DFT results

According to MS-PBEl, cubic Hf2C (Fd-3m) has a N(E) within ~0.4 eV of EF of 0.367 states/eV per atom. At the DFT-PBEsol level, hexagonal GaAlTi4O2 (P-6m2) (1 + 1 superlattice) shows a N(E) within ~0.4 eV of EF of 0.573 states/eV per atom. At the revTPSS level, orthorhombic Pt2NbTiSi2 (Pmc21) (1 + 1 superlattice) (remark: doubtful: the average over energy may be far from the value at the Fermi level itself, and can even change the other way) shows a N(E) within ~0.4 eV of EF of 0.535 states/eV per atom. According to HISS, In4SeS (R3m) (1 + 1 superlattice) has a N(E) within ~0.4 eV of EF of 0.264 states/eV per atom.